First-principles data

SrCrO2 (P4/mmm), on the lattice of SrCuO2 by v2-sregTM => electronic DOS in a window of about ±0.2 eV centered on the Fermi energy 0.651 states/eV per atom, mean magnitude of the group velocity on the Fermi surface 2.372 10⁵ m/s, spin polarization ratio near the Fermi energy 75.28 %, largest local magnetic moment (spin contribution) 2.698 μB
Ga$_3$Y (I4/mmm, tetragonal) by MACE-MPA-0 (machine-learned potential) => formation energy -0.49 eV per atom
VHf$_2$Se$_3$Te$_3$ (P3m1, trigonal), cell parameters taken from Hf$_2$TaSe$_3$Te$_3$ by HSE06 => electronic DOS in a window of about ±0.2 eV centered on the Fermi energy 0.150 states/eV per atom, spin polarization ratio near the Fermi energy 27.60 %, largest local magnetic moment (spin contribution) 1.834 μB
NbGaBa$_2$O$_6$ (P4/mmm, tetragonal), -2.4% strain applied along the [100] axis by MACE-MPA-0 (machine-learned potential) => lowest zone-centre optic mode frequency (negative when imaginary) -120.5 1/cm
C10H10F6ClN2P (C2/m), +3% shear strain between [100] and [010] by LDA (remark: doubtful: the differences between the cells may be largely numerical noise or rounding) => calculated energy gap 4.31 eV
Cu$_2$HPS$_4$ (P1, triclinic) by LDA (remark: doubtful) => harmonic mean of the directional hole effective masses 0.541 m₀
ordered Mg$_{0.5}$Zn$_{0.5}$LaGe (Immm, orthorhombic) by r2SCAN+SOC => cell volume per atom 24.2 Å3/atom
MnCuRbTe$_2$ (I$\bar{4}$m2, tetragonal), +1.2% strain applied along the [001] axis by HSE06 => calculated energy gap 1.77 eV
AgAuNiSn (P3m1), at 10 GPa by r²SCAN => dilatation ΔV/V -8.406 %
AlCoFe (I4mm, tetragonal), cell parameters taken from FeCoGa by WC => orbital moment m$_{orb}$ of the most strongly magnetic element 0.066 μB
AlNi$_3$Y$_2$Ge$_4$ (P$\bar{4}$m2, tetragonal) by r²SCAN => a 3.995 Å, c-axis lattice parameter 10.22 Å, crystal density 6.833 g/cm³, ⟨d$_{NN}$⟩ 2.513 Å
ordered Mo$_{0.5}$W$_{0.5}$Ge$_2$ (F222, orthorhombic) by r²SCAN => formation energy 0.14 eV per atom
La$_2$CI$_2$ (P$\bar{3}$m1, trigonal), cell parameters taken from Y$_2$CI$_2$ by rev-vdW-DF2 => electronic DOS in a window of about ±0.2 eV centered on the Fermi energy 0.405 states/eV per atom, G$_H$ 29.95 GPa, Young's modulus E in the Hill approximation 79.14 GPa, C11 113.8 GPa, C12 55.57 GPa, C13 48.56 GPa
Nb$_5$Ti$_2$ (C2/m, monoclinic) by HSE06 => cell volume per atom 17.6 Å3/atom
La2CdS4 (Fd-3m) by PBEsol => electron effective mass 0.24 m₀
Co$_3$IrSc$_4$ (P4/mmm, tetragonal) by SevenNet-l3i5 (machine-learned potential) => cell volume per atom 15.7 Å3/atom
Zn$_{10}$PtNi (Imm2, orthorhombic) by r²SCAN => crystal density 9.281 g/cm³, ⟨d$_{NN}$⟩ 2.602 Å, a 8.148 Å, unit-cell edge length b 8.530 Å, c-axis lattice parameter 4.672 Å, average nearest-neighbor distance at the 12-coordinate Pt site 2.696 Å
C$_6$H$_6$Cl$_6$FeO$_9$Ru$_2$ (P$\bar{1}$, triclinic), P = 1.5 GPa by HSE06 => net magnetic moment μ 0.13 μ_B/atom
Sr4IrAg3 (R-3m) by r²SCAN => C33 69.00 GPa, C44 16.96 GPa, ν$_{VRH}$ 0.308, polycrystalline longitudinal elastic wave velocity v$_l$ 3.049 km/s, isotropic aggregate V$_S$ 1.605 km/s, θ$_D$ from the mean sound velocity 177.0 K
Hf$_4$Y$_3$LaO$_{14}$ (R$\bar{3}$m, rhombohedral), -1.5% biaxial (0001) strain at constant perpendicular cell length by TPSSh => calculated direct band gap 4.575 eV
AlFe$_{14}$Ge (Cmmm, orthorhombic) by PBEsol => net magnetic moment μ 1.75 μ_B/atom
In$_2$TlCsCl$_4$ (P2/m, monoclinic) by HSE06 (remark: doubtful) => harmonic mean of the directional hole effective masses 1.298 m₀
FeSeSN$_3$Cl$_2$ (P$\bar{1}$, triclinic) by rev-vdW-DF2 (remark: doubtful) => cell volume per atom 18.0 Å3/atom
TiZnIn (P63/mmc) by HSE12s => calculated energy gap 0.00 eV